Computed values

Calculations on an ordered monolayer of the carboxylic acid C12H25NO2 (R-COOH → RCOO* + ½ H2, R = 11-aminoundecyl) on bare Ta(110) (5.21 molecules per nm², 2 per cell) with rev-vdW-DF2 (remark: a carboxylate has bent over, and binds through its carbon too) yield a N_gauche in the tails of 0 per cell, a number of adsorbate–surface bonds averaged over the molecules of 8 per molecule, an average adsorbate–substrate bond length d(O–Ta) of 2.25 Å and an average adsorbate–substrate bond length d(C–Ta) of 2.53 Å.

With rev-vdW-DF2, we obtain for an ordered monolayer of the phosphonic acid C8H19O3P (R-PO(OH)2 → RPO3H* + H*, R = octyl, H* on a surface anion) on uncovered (110) surface of GeO₂ with the rutile structure (2.8 molecules per nm², 1 per cell) (remark: sensitive to the slab's thickness) a N_gauche in the tails of 0 per cell, a number of adsorbate–surface bonds averaged over the molecules of 2 per molecule and an average adsorbate–substrate bond length d(O–Ge) of 1.98 Å.

Calculations on an ordered monolayer of the amine C4H11N (R-NH2 → RNH2*, R = butyl) on bare Al(111) (4.15 molecules per nm², 2 per cell) with rev-vdW-DF2 yield a N_gauche in the tails of 0 per cell, a number of adsorbate–surface bonds averaged over the molecules of 1 per molecule and an average adsorbate–substrate bond length d(N–Al) of 2.13 Å.

With rev-vdW-DF2, we obtain for an ordered monolayer of the carboxylic acid C5H10O2 (R-COOH → RCOO* + ½ H2, R = butyl) on bare WC(0001), ending in W (5.47 molecules per nm², 2 per cell) (remark: a carboxylate has bent over, and binds through its carbon too) a N_gauche in the tails of 0 per cell, a number of adsorbate–surface bonds averaged over the molecules of 3.5 per molecule, an average adsorbate–substrate bond length d(O–W) of 2.06 Å and an average adsorbate–substrate bond length d(C–W) of 2.49 Å.

With rev-vdW-DF2, we obtain for an ordered monolayer of the amine C4H11N (R-NH2 → RNH2*, R = butyl) on bare TiN(100) (3.2 molecules per nm², 2 per cell) a N_gauche in the tails of 0 per cell, a number of adsorbate–surface bonds averaged over the molecules of 1 per molecule and an average adsorbate–substrate bond length d(N–Ti) of 2.31 Å.

Calculations on an ordered monolayer of the sulfonic acid C12H26O3S (R-SO3H → RSO3* + H*, R = dodecyl, H* on a surface anion) on bare tetragonal SrTiO3(001), SrO-ended (3.3 molecules per nm², 1 per cell) with rev-vdW-DF2 yield a N_gauche in the tails of 0 per cell, a number of adsorbate–surface bonds averaged over the molecules of 4 per molecule and an average adsorbate–substrate bond length d(O–Sr) of 2.75 Å.

Calculations on an ordered monolayer of the phosphonic acid C6H6F9O3P (R-PO(OH)2 → RPO3H* + ½ H2, R = 1H,1H,2H,2H-perfluorohexyl) on bare RuAl(110) surface (2.66 molecules per nm², 1 per cell) with rev-vdW-DF2 (remark: r2SCAN+rVV10's magnetism here may be an artefact) yield a N_gauche in the tails of 0 per cell, a number of adsorbate–surface bonds averaged over the molecules of 2 per molecule and an average adsorbate–substrate bond length d(O–Al) of 1.90 Å.

With rev-vdW-DF2, we obtain for an ordered monolayer of the carboxylic acid C19H38O2 (R-COOH → RCOO* + H*, R = octadecyl, H* on a surface anion) on clean monoclinic ZrO₂(001) (2.48 molecules per nm², 2 per cell) (remark: includes a rearrangement of the surface) a N_gauche in the tails of 0 per cell, a number of adsorbate–surface bonds averaged over the molecules of 3 per molecule and an average adsorbate–substrate bond length d(O–Zr) of 2.33 Å.

With rev-vdW-DF2, we obtain for an ordered monolayer of the carboxylic acid C19H38O2 (R-COOH → RCOO* + H*, R = octadecyl, H* on a surface anion) on bare AlN(10-10) surface (2.59 molecules per nm², 2 per cell) a N_gauche in the tails of 1 per cell, a number of adsorbate–surface bonds averaged over the molecules of 2 per molecule and an average adsorbate–substrate bond length d(O–Al) of 1.88 Å.

With rev-vdW-DF2, we obtain for an ordered monolayer of the phosphonic acid C8H19O3P (R-PO(OH)2 → RPO3H* + H*, R = octyl, H* on a surface anion) on bare GaN(10-10) (3.04 molecules per nm², 1 per cell) (remark: protons moved, so the layer isn't quite the equation's product) a N_gauche in the tails of 0 per cell, a number of adsorbate–surface bonds averaged over the molecules of 2 per molecule and an average adsorbate–substrate bond length d(O–Ga) of 1.85 Å.

With rev-vdW-DF2, we obtain for an ordered monolayer of the phosphonic acid C18H39O3P (R-PO(OH)2 → RPO3H* + ½ H2, R = octadecyl) on bare ZrN(100) (4.77 molecules per nm², 1 per cell) a N_gauche in the tails of 0 per cell, a number of adsorbate–surface bonds averaged over the molecules of 2 per molecule and an average adsorbate–substrate bond length d(O–Zr) of 2.20 Å.